DFT results

Q: What does GGA-PBE give for ScInO3 (R3c) (-4.5% biaxial strain in the (0001) plane, other dimensions held) (remark: without LO-TO splitting)?
A: The highest optical phonon frequency at Γ is 702 cm⁻¹.

Q: What does PET-OMat-S (machine-learned potential) give for Mo2Ga3 (P4/m) (remark: without LO-TO splitting)?
A: The highest optical phonon frequency at Γ is 263 cm⁻¹.

Task: estimate the SevenNet-l3i5 (machine-learned potential) result for Pb2TiZrO6 (P4/mcc) (remark: without LO-TO splitting).
Answer: highest optical phonon frequency at Γ 781 cm⁻¹

Task: estimate the LDA result for GeSSe (P21/m) (remark: without LO-TO splitting).
Answer: highest optical phonon frequency at Γ 351 cm⁻¹